First-principles data

Q: What does HISS give for Se replacing B (Se$_\text{B}$) in CrB-type NiB (on 1 of 12 sublattice sites)?
A: The average DOS within approximately ±0.4 eV of the Fermi level is 0.228 states/eV per atom.

Q: What does DFT (r2SCAN) give for hexagonal hafnium manganese oxide (Hf$_{2}$MnO$_{3}$) [No. 190]?
A: The average DOS within approximately ±0.4 eV of the Fermi level is 0.221 states/eV per atom, the maximum local spin moment is 3.969 Bohr magnetons and the alloy formation enthalpy from the P-62m parent compounds HfO and MnO is -19.63 meV atom⁻¹.

Task: estimate the TASK result for W replacing Zr (W$_\text{Zr}$) (12-fold site) in monoclinic zirconium copper silicide (Zr$_{3}$Cu$_{4}$Si$_{4}$) [No. 12] (on 1 of 9 sublattice sites).
Answer: average DOS within approximately ±0.4 eV of the Fermi level 0.374 states/eV per atom

Q: What does DFT-LDA give for orthorhombic Mn$_{2}$Fe$_{4}$GeGa [No. 38]?
A: The average DOS within approximately ±0.4 eV of the Fermi level is 1.009 states/eV per atom, the spin polarisation near the Fermi level is 1.26 % and the maximum local spin moment is 1.742 Bohr magnetons.

Task: estimate the HSEsol result for a neutral Fe monovacancy (V$_\text{Fe}$) (next to 2 Fe, 2 Mn and 8 Ni) in monoclinic intermetallic Mn$_{2}$Fe$_{4}$PdNi$_{5}$ [No. 10] (supercell of 24 atoms).
Answer: average DOS within approximately ±0.4 eV of the Fermi level 0.407 states/eV per atom, spin polarisation near the Fermi level -44.33 %, total spin moment per cell 44.16 Bohr magnetons and maximum local spin moment 3.950 Bohr magnetons

Task: estimate the DFT (PBEsol) result for Hf2Sb [Fmmm].
Answer: average DOS within approximately ±0.4 eV of the Fermi level 0.635 states/eV per atom

Q: What does optPBE-vdW give for a neutral Ag-on-Pt antisite (site 4 of 4) in Pt9AgCu2 [P4/mmm] (48-atom cell)?
A: The average DOS within approximately ±0.4 eV of the Fermi level is 0.846 states/eV per atom.

Q: What does DFT (r2SCAN) give for a neutral Sn monovacancy (V$_\text{Sn}$) in rhombohedral intermetallic Au$_{3}$InSnBi [No. 146] (supercell of 24 atoms)?
A: The average DOS within approximately ±0.4 eV of the Fermi level is 0.377 states/eV per atom.